Computed values

amorphous In-Ga-Zn-O (In:Ga:Zn = 3:1:1), In atom (bonded to 5 O at 2.03 to 2.35 Å) (the higher in coupling of 2 such), defect-free quenched configuration #7 by r2SCAN with semicore states (remark: such values missed their lab check, which had only other elements; a learned potential made the glass) -> nuclear quadrupole interaction constant C_Q(¹¹⁵In) 288 MHz
amorphous In-Ga-Zn-O (In:Ga:Zn = 3:2:1), In atom (bonded to 6 O at 2.07 to 2.35 Å), defect-free quenched configuration #4 by LAK on r2SCAN geometries (remark: such values missed their lab check, which had only other elements; a learned potential made the glass) -> nuclear quadrupole interaction constant C_Q(¹¹⁵In) 216 MHz
amorphous In-Ga-Zn-O (In:Ga:Zn = 2:3:1), In atom (bonded to 5 O; 3.37 Å from the defect) at an O vacancy holding two H (charge 0; as two H on metals; the missing O was bonded to 2 In and 2 Ga; nearest metals Ga at 2.2 Å, In at 2.3 Å, In at 2.4 Å, Ga at 2.5 Å and In at 3.4 Å) by HSE06 on r2SCAN geometries (remark: such values missed their lab check, which had only other elements; a learned potential made the glass) -> nuclear quadrupole interaction constant C_Q(¹¹⁵In) 249 MHz
In-Zn-O in the amorphous phase (In:Zn at. ratio 5:1), In atom (bonded to 5 O; 3.19 Å from the defect) (the higher in coupling of 2 such) at interstitial H (charge +1; as a hydroxyl; nearest metals In at 2.5 Å, In at 2.6 Å, In at 2.7 Å, In at 2.8 Å and In at 3.2 Å) by LAK on r2SCAN geometries (remark: such values missed their lab check, which had only other elements; a learned potential made the glass) -> nuclear quadrupole interaction constant C_Q(¹¹⁵In) 294 MHz
In-Ga-O in the amorphous phase (In:Ga at. ratio 2:1), In atom (bonded to 6 O at 2.07 to 2.43 Å), defect-free quenched configuration #4 by r2SCAN with semicore states (remark: such values missed their lab check, which had only other elements; a learned potential made the glass) -> nuclear quadrupole interaction constant C_Q(¹¹⁵In) 235 MHz
In-Ga-O in the amorphous phase (In:Ga at. ratio 3:1), In atom (bonded to 6 O; to 5 O without the defect; 3.39 Å from the defect) at an O vacancy holding two H (charge 0; as two H on metals; the missing O was bonded to 4 In; nearest metals In at 2.2 Å, In at 2.2 Å, In at 2.2 Å, In at 2.4 Å and In at 3.7 Å) by LAK on r2SCAN geometries (remark: such values missed their lab check, which had only other elements; a learned potential made the glass) -> nuclear quadrupole interaction constant C_Q(¹¹⁵In) 294 MHz
amorphous In2O3, In atom (bonded to 6 O at 2.18 to 2.30 Å), defect-free, quenched sample 6 by LAK on r2SCAN geometries (remark: such values missed their lab check, which had only other elements; a learned potential made the glass) -> nuclear quadrupole interaction constant C_Q(¹¹⁵In) 123 MHz
In-Zn-O in the amorphous phase (In:Zn at. ratio 2:1), In atom (bonded to 5 O at 2.10 to 2.19 Å), defect-free quenched configuration #3 by r2SCAN with semicore states (remark: such values missed their lab check, which had only other elements; a learned potential made the glass) -> nuclear quadrupole interaction constant C_Q(¹¹⁵In) -221 MHz
amorphous In-Zn oxide (In:Zn = 1:2), In atom (with a share of the trapped electrons; neighbours O at 2.21, 2.24, 2.31 and 2.33 Å; nearest metal In at 3.16 Å; 3.2 Å from the defect) at interstitial H (charge -1; as a hydroxyl; nearest metals Zn at 2.2 Å, Zn at 2.4 Å, Zn at 2.5 Å, Zn at 2.5 Å and Zn at 2.6 Å) by HSE06 on r2SCAN geometries (remark: such values missed their lab check, which had only other elements; a learned potential made the glass; it may ionize in a larger cell; metals trap two of the electrons, and in HSE06 such forms are almost never as stable as charge +1; includes a lasting rearrangement of the glass) -> nuclear quadrupole interaction constant C_Q(¹¹⁵In) 157 MHz, ηQ 0.75
amorphous In-Ga-Zn-O (In:Ga:Zn = 1:4:1), In atom (bonded to 6 O; 3.95 Å from the defect) at an O vacancy holding one H (charge +1; as H on metal; the missing O was bonded to 3 Ga; nearest metals Ga at 1.7 Å, Ga at 1.9 Å, Ga at 2.4 Å, Ga at 3.6 Å and Ga at 3.8 Å) by LAK on r2SCAN geometries (remark: such values missed their lab check, which had only other elements; a learned potential made the glass) -> nuclear quadrupole interaction constant C_Q(¹¹⁵In) 194 MHz
amorphous In-Ga oxide (In:Ga = 1:1), In atom (bonded to 6 O; 2.78 Å from the defect) at interstitial H (charge -1; as a hydroxyl; nearest metals In at 2.4 Å, Ga at 2.6 Å, In at 2.8 Å, Ga at 3.1 Å and Ga at 3.3 Å) by HSE06 on r2SCAN geometries (remark: such values missed their lab check, which had only other elements; a learned potential made the glass; metals trap two of the electrons, and in HSE06 such forms are almost never as stable as charge +1) -> nuclear quadrupole interaction constant C_Q(¹¹⁵In) -225 MHz
amorphous In-Ga-Zn oxide (In:Ga:Zn = 1:2:1), In atom (bonded to 6 O at 2.08 to 2.37 Å), defect-free, quenched sample 8 by r2SCAN with semicore states (remark: such values missed their lab check, which had only other elements; a learned potential made the glass) -> nuclear quadrupole interaction constant C_Q(¹¹⁵In) 210 MHz
amorphous In-Ga-Zn-O (In:Ga:Zn = 10:1:1), In atom (bonded to 4 O; to 5 O without the defect; 2.34 Å from the defect) at an O vacancy (charge +2; the missing O was bonded to 3 In and 1 Ga; nearest metals Ga at 2.2 Å, In at 2.3 Å, In at 2.8 Å and Ga at 3.9 Å) by r2SCAN (remark: such values missed their lab check, which had only other elements; a learned potential made the glass; includes a lasting rearrangement of the glass) -> nuclear quadrupole interaction constant C_Q(¹¹⁵In) -175 MHz, ηQ 0.44
In-Zn-O in the amorphous phase (In:Zn at. ratio 1:1), In atom (bonded to 4 O and 2 H; to 6 O without the defect; 1.86 Å from the defect) at an O vacancy holding two H (charge 0; as two H on metals; the missing O was bonded to 3 In and 1 Zn; nearest metals Zn at 1.9 Å, In at 2.1 Å, In at 2.2 Å, In at 2.8 Å and In at 3.0 Å) by HSE06 on r2SCAN geometries (remark: such values missed their lab check, which had only other elements; a learned potential made the glass) -> nuclear quadrupole interaction constant C_Q(¹¹⁵In) 237 MHz
reduced-density amorphous InGaZnO4 (ρ = 5.53 g cm⁻³), In atom (with a share of the trapped electrons; neighbours O at 2.22, 2.23 and 2.26 Å; H at 1.82 Å; nearest metal In at 2.84 Å; 1.82 Å from the defect) at an O vacancy with one H 2.5 Å away (charge -1; as H on metal; the missing O was bonded to 4 In; the metals nearest to the vacant site are In at 1.9 Å, In at 2.0 Å, In at 2.5 Å, In at 2.7 Å and Ga at 3.6 Å) by LAK on r2SCAN geometries (remark: such values missed their lab check, which had only other elements; a learned potential made the glass; metals trap two of the electrons, and in HSE06 such forms are almost never as stable as charge +1; includes a lasting rearrangement of the glass) -> nuclear quadrupole interaction constant C_Q(¹¹⁵In) -337 MHz, ηQ 0.31
amorphous In-Ga-Zn-O (In:Ga:Zn = 5:1:6), In atom (bonded to 6 O; 3.28 Å from the defect) at an O vacancy with one H 2.7 Å away (charge -1; as H on metal; the missing O was bonded to 1 In, 1 Ga and 1 Zn; the metals nearest to the vacant site are Ga at 1.6 Å, Zn at 1.7 Å, In at 2.3 Å, Zn at 3.2 Å and Zn at 3.7 Å) by r2SCAN (remark: such values missed their lab check, which had only other elements; a learned potential made the glass; it may ionize in a larger cell; metals trap two of the electrons, and in HSE06 such forms are almost never as stable as charge +1) -> nuclear quadrupole interaction constant C_Q(¹¹⁵In) 178 MHz, ηQ 0.80
In-Ga-O in the amorphous phase (In:Ga at. ratio 1:2), In atom (bonded to 5 O; 2.55 Å from the defect) at an O vacancy holding one H (charge +1; as H on metal; the missing O was bonded to 3 Ga; nearest metals Ga at 1.6 Å, Ga at 2.8 Å, Ga at 2.9 Å, In at 3.1 Å and Ga at 3.5 Å) by HSE06 on r2SCAN geometries (remark: such values missed their lab check, which had only other elements; a learned potential made the glass) -> nuclear quadrupole interaction constant C_Q(¹¹⁵In) 352 MHz